Calculated properties

HSE06 predicts that zinc titanium nitride (No. 9) has a calculated smallest valence-to-conduction band separation at the same k-point of 3.59 eV.
r2SCAN predicts that Sc4MoN4 (No. 139) has a maximum local magnetic moment of 0.32 μB, a volume magnetization μ0M of 0.00 T, a magnitude of the spin polarisation P at the Fermi energy of 0.00 % and an energy advantage of parallel spin alignment over the best alternative arrangement of -5 meV per magnetic atom.
r2SCAN predicts that V2CS2(0001) (No. 164) has a γ_surf of 0.04 J/m^2.
r²SCAN+U predicts that CuMgGeVO6 (No. 2) has a V/N of 10.9 Å³/atom.
r2SCAN gives Ca3WInAs5 (Cm) a density ρ of 5.29 g cm⁻³, an energy relative to the most stable decomposition products of 122 meV/atom, an E_coh of 3.85 eV atom⁻¹ and a density of states at the Fermi energy of 0.12 per eV per atom.
r2SCAN gives Mg3Ta2N4 (No. 11) an E_f of -1.17 eV atom⁻¹.
r²SCAN+rVV10 gives Cs8AuTl6In5 (R-3c) an E_f of -0.28 eV atom⁻¹.
r²SCAN+rVV10 predicts that cadmium telluride (No. 148) has a density ρ of 5.07 g cm⁻³, an energy relative to the most stable decomposition products of 110 meV/atom and an E_coh of 2.31 eV atom⁻¹. Experiment gives CdTe (F-43m) a density of 5.85 g/cm³ (300 K) and a cohesive energy of 97 kcal/mol.
r²SCAN+rVV10 predicts that Y2SnSe4 (No. 36) has an elastic shear modulus of 23 GPa and a tensile modulus of 58 GPa.
r2SCAN predicts that Co3Se4 (C2/m) has an E_f of -0.30 eV atom⁻¹. In the lab, Co0.75Se (alloy, γ) shows a formation enthalpy of -71.4 kJ/mol (873 K result recalculated to 298 K with estimated heat capacity, isopiestic vapour pressure).
r²SCAN+U gives CaTi2O4 (No. 63) a maximum local magnetic moment of 0.64 μB, a volume magnetization μ0M of 0.00 T and an energy advantage of parallel spin alignment over the best alternative arrangement of -112 meV per magnetic atom.
r²SCAN+rVV10 gives Ag2S2O5 (No. 8) a V/N of 14.6 Å³/atom.
r²SCAN+rVV10 predicts that BiNiO2F (No. 74) has a maximum local magnetic moment of 1.62 μB, a volume magnetization μ0M of 0.00 T and an energy advantage of parallel spin alignment over the best alternative arrangement of -90 meV per magnetic atom.
r²SCAN+rVV10 gives BiScSnO5 (No. 11) a V/N of 12.8 Å³/atom.
r²SCAN+rVV10 gives Al2GeSb2 (No. 194) a magnetization M of 0.00 μB/atom.
r²SCAN+rVV10 gives Mo3Te5 (No. 12) a density ρ of 7.57 g cm⁻³, an energy relative to the most stable decomposition products of 44 meV/atom, an E_coh of 4.07 eV atom⁻¹ and a density of states at the Fermi energy of 0.39 per eV per atom.
r2SCAN gives Ba5AuSb3 (P63/mcm) a B0 of 30 GPa.
r2SCAN predicts that β-magnesium molybdate(110) has a γ_surf of 0.32 J/m^2.
r2SCAN gives BaCaS2 (P4/n) a V/N of 28.4 Å³/atom.
r2SCAN gives ScMoCrMn3 (No. 186) a maximum local magnetic moment of 3.11 μB, a volume magnetization μ0M of 0.00 T and a magnitude of the spin polarisation P at the Fermi energy of 0.00 %.
r2SCAN predicts that tetragonal diiron boride(211) (No. 140) has a WF of 4.71 eV. Measurements on Fe2B (I4/mcm) find a work function of 3.3 eV.
r2SCAN predicts that ScPtAl2 (P4/mmm) has an E_f of -0.75 eV atom⁻¹.
r²SCAN+U+rVV10 predicts that AuCrF7 (No. 1) has a V/N of 13.8 Å³/atom.
r2SCAN predicts that Ni3Pd (No. 194) has an E_f of 0.07 eV atom⁻¹.
G₀W₀@r²SCAN gives RbSrSi2NH6F22 (P1) a min. Eg^dir (G0W0, r2SCAN start) of 10.63 eV and a direct QP gap minus fundamental QP gap (G_0W_0 from r2SCAN) of 0.00 eV.
HSE06 gives Ac4Ni4Hf3Sn4F8 (P3m1) a magnetization M of 0.00 μB/atom.
diffusion Monte Carlo on cohesion (with LDA's fixed nodes) predicts that BeTe (F-43m) has an atomisation energy per atom calculated with diffusion QMC of 3.43 eV atom⁻¹. Experimentally, it has a cohesive energy of 661 kJ/mol (heats of formation).
r2SCAN gives Au2GaSi2 (No. 164) a V/N of 19.6 Å³/atom.
r2SCAN gives Nb4Mn6CoSi (No. 164) a V/N of 13.9 Å³/atom.
r²SCANh predicts that Li6Mg6GaAlP8 (I-4m2) has a calculated energy gap of 1.99 eV.
r²SCAN+rVV10 gives Tm2GeTe4 (No. 13) an E_f of -1.13 eV atom⁻¹.
r2SCAN gives Rb3AgO(10-10) (No. 194) a γ_surf of 0.10 J/m^2.